TASK on r²SCAN+rVV10 geometries gives the short-circuited TiB2/wz-Al0.75Sc0.25N/TiB2 heterostructure (B-terminated electrodes, all layers (0001)-oriented) (abrupt-interface single-domain slab with 8 cation planes, minority cations forming ordered zigzag chains, film lattice imposed in plane on AlB2-type TiB2) (remark: not checked against measurements; the electrode is strained by up to 6.8%) an out-of-plane internal field E_int in the film (positive if parallel to the polarization) of 8.1 MV/cm.